First-principles data

crystal & symmetry & theory & remark & energy of mixing from Tl2SCl6 and Tl2SBr6 in the Fm-3m structure [meV/atom] \\
\hline
tetragonal Tl₂SBr₅Cl & I4mm & LC-ωPBE & doubtful: the cell and its end members may not have kept one structure & 2.002 \\
orthorhombic Tl₂SBr₃Cl₃ & Fmm2 & LAK & doubtful: the cell and its end members may not have kept one structure & 4.242 \\